Simulation summary

Q: What does r²SCAN + spin-orbit coupling + Boltzmann transport with a constant mean free path give for C15 RbBi2 (at the r2SCAN equilibrium geometry) (remark: not checked against measurements; without dispersion, so weakly bound layers or chains may lie too far apart)?
A: The transverse orbital magnetoresistance ratio averaged over three axes for field times mean free path of 100 T nm is 1.4 %, the transverse orbital magnetoresistance ratio averaged over three axes for field times mean free path of 1000 T nm is 49 %, the longitudinal orbital MR ratio [ρ(B) − ρ(0)]/ρ(0) at Bℓ = 100 T nm, three-axis mean is 1.4 % and the longitudinal orbital MR ratio [ρ(B) − ρ(0)]/ρ(0) at Bℓ = 1000 T nm, three-axis mean is 46 %.

Q: What does r²SCAN + spin-orbit coupling + Boltzmann transport with a constant mean free path give for tetragonal SrCu2Sb2 (space group No. 129) (at the r2SCAN equilibrium geometry) (remark: not checked against measurements)?
A: The transverse orbital magnetoresistance ratio averaged over three axes for field times mean free path of 100 T nm is 3.3 %, the transverse orbital magnetoresistance ratio averaged over three axes for field times mean free path of 1000 T nm is 120 %, the longitudinal orbital MR ratio [ρ(B) − ρ(0)]/ρ(0) at Bℓ = 100 T nm, three-axis mean is 0.41 % and the longitudinal orbital MR ratio [ρ(B) − ρ(0)]/ρ(0) at Bℓ = 1000 T nm, three-axis mean is 7.2 %.

Q: What does HSE06 + Boltzmann transport with a constant mean free path give for Sc3Cu4Si4 (space group Immm) (r2SCAN structure, axes a < b < c) (remark: not checked against measurements)?
A: The transverse orbital magnetoresistance ratio averaged over three axes for field times mean free path of 100 T nm is 1.1 %, the transverse orbital magnetoresistance ratio averaged over three axes for field times mean free path of 1000 T nm is 31 %, the longitudinal orbital MR ratio [ρ(B) − ρ(0)]/ρ(0) at Bℓ = 100 T nm, three-axis mean is 0.38 % and the longitudinal orbital MR ratio [ρ(B) − ρ(0)]/ρ(0) at Bℓ = 1000 T nm, three-axis mean is 6.3 %.

Task: estimate the PBEsol + Boltzmann transport with a constant mean free path result for antiperovskite Sc3InC (space group No. 221) (at the r2SCAN equilibrium geometry) (remark: not checked against measurements; its Fermi surface is small, so slight doping could change this greatly).
Answer: transverse orbital magnetoresistance ratio averaged over three axes for field times mean free path of 100 T nm 5.6 %, transverse orbital magnetoresistance ratio averaged over three axes for field times mean free path of 1000 T nm 180 %, longitudinal orbital MR ratio [ρ(B) − ρ(0)]/ρ(0) at Bℓ = 100 T nm, three-axis mean 1.3 % and longitudinal orbital MR ratio [ρ(B) − ρ(0)]/ρ(0) at Bℓ = 1000 T nm, three-axis mean 11 %

Task: estimate the HSE06 + Boltzmann transport with a constant mean free path result for La3Se4 (space group I-43d) (r2SCAN structure) (remark: not checked against measurements; without dispersion, so weakly bound layers or chains may lie too far apart).
Answer: transverse orbital magnetoresistance ratio averaged over three axes for field times mean free path of 100 T nm 0.72 %, transverse orbital magnetoresistance ratio averaged over three axes for field times mean free path of 1000 T nm 17 %, longitudinal orbital MR ratio [ρ(B) − ρ(0)]/ρ(0) at Bℓ = 100 T nm, three-axis mean 0.41 % and longitudinal orbital MR ratio [ρ(B) − ρ(0)]/ρ(0) at Bℓ = 1000 T nm, three-axis mean 8.0 %

Q: What does r²SCAN + Boltzmann transport with a constant mean free path give for cubic La3Pt3Bi4 (space group No. 220) (at the r2SCAN equilibrium geometry) (remark: not checked against measurements; without dispersion, so weakly bound layers or chains may lie too far apart)?
A: The transverse orbital magnetoresistance ratio averaged over three axes for field times mean free path of 100 T nm is 4.4 %, the transverse orbital magnetoresistance ratio averaged over three axes for field times mean free path of 1000 T nm is 91 %, the longitudinal orbital MR ratio [ρ(B) − ρ(0)]/ρ(0) at Bℓ = 100 T nm, three-axis mean is 2.5 % and the longitudinal orbital MR ratio [ρ(B) − ρ(0)]/ρ(0) at Bℓ = 1000 T nm, three-axis mean is 25 %.

Task: estimate the LAK + Boltzmann transport with a constant mean free path result for monoclinic YNi2B2 (space group No. 15) (r2SCAN-relaxed structure, b < c < a) (remark: not checked against measurements).
Answer: transverse orbital magnetoresistance ratio averaged over three axes for field times mean free path of 100 T nm 1.3 %, transverse orbital magnetoresistance ratio averaged over three axes for field times mean free path of 1000 T nm 43 %, longitudinal orbital MR ratio [ρ(B) − ρ(0)]/ρ(0) at Bℓ = 100 T nm, three-axis mean 0.64 % and longitudinal orbital MR ratio [ρ(B) − ρ(0)]/ρ(0) at Bℓ = 1000 T nm, three-axis mean 17 %

Task: estimate the PBEsol + Boltzmann transport with a constant mean free path result for Hf2PbC (space group P63/mmc) (r2SCAN structure) (remark: not checked against measurements).
Answer: transverse orbital magnetoresistance ratio averaged over three axes for field times mean free path of 100 T nm 1.5 %, transverse orbital magnetoresistance ratio averaged over three axes for field times mean free path of 1000 T nm 38 %, longitudinal orbital MR ratio [ρ(B) − ρ(0)]/ρ(0) at Bℓ = 100 T nm, three-axis mean 0.82 % and longitudinal orbital MR ratio [ρ(B) − ρ(0)]/ρ(0) at Bℓ = 1000 T nm, three-axis mean 12 %

Q: What does HSE06 + Boltzmann transport with a constant mean free path give for Li3Al2 (space group R-3m) (r2SCAN structure) (remark: not checked against measurements)?
A: The transverse orbital magnetoresistance ratio averaged over three axes for field times mean free path of 100 T nm is 0.93 %, the transverse orbital magnetoresistance ratio averaged over three axes for field times mean free path of 1000 T nm is 18 %, the longitudinal orbital MR ratio [ρ(B) − ρ(0)]/ρ(0) at Bℓ = 100 T nm, three-axis mean is 0.37 % and the longitudinal orbital MR ratio [ρ(B) − ρ(0)]/ρ(0) at Bℓ = 1000 T nm, three-axis mean is 13 %.

Q: What does LAK + Boltzmann transport with a constant mean free path give for C15 KBi2 (at the r2SCAN equilibrium geometry) (remark: not checked against measurements; without dispersion, so weakly bound layers or chains may lie too far apart)?
A: The transverse orbital magnetoresistance ratio averaged over three axes for field times mean free path of 100 T nm is 3.6 %, the transverse orbital magnetoresistance ratio averaged over three axes for field times mean free path of 1000 T nm is 82 %, the longitudinal orbital MR ratio [ρ(B) − ρ(0)]/ρ(0) at Bℓ = 100 T nm, three-axis mean is 2.5 % and the longitudinal orbital MR ratio [ρ(B) − ρ(0)]/ρ(0) at Bℓ = 1000 T nm, three-axis mean is 46 %.

Task: estimate the r²SCAN + Boltzmann transport with a constant mean free path result for tetragonal Hf4CuP (space group No. 124) (at the r2SCAN equilibrium geometry) (remark: not checked against measurements).
Answer: transverse orbital magnetoresistance ratio averaged over three axes for field times mean free path of 100 T nm 5.6 %, transverse orbital magnetoresistance ratio averaged over three axes for field times mean free path of 1000 T nm 110 %, longitudinal orbital MR ratio [ρ(B) − ρ(0)]/ρ(0) at Bℓ = 100 T nm, three-axis mean 2.7 % and longitudinal orbital MR ratio [ρ(B) − ρ(0)]/ρ(0) at Bℓ = 1000 T nm, three-axis mean 32 %

Task: estimate the HSE06 + Boltzmann transport with a constant mean free path result for orthorhombic NaAuIn2 (space group No. 63) (r2SCAN cell and atomic positions, with b > c > a) (remark: not checked against measurements).
Answer: transverse orbital magnetoresistance ratio averaged over three axes for field times mean free path of 100 T nm 2.9 %, transverse orbital magnetoresistance ratio averaged over three axes for field times mean free path of 1000 T nm 57 %, longitudinal orbital MR ratio [ρ(B) − ρ(0)]/ρ(0) at Bℓ = 100 T nm, three-axis mean 1.4 % and longitudinal orbital MR ratio [ρ(B) − ρ(0)]/ρ(0) at Bℓ = 1000 T nm, three-axis mean 27 %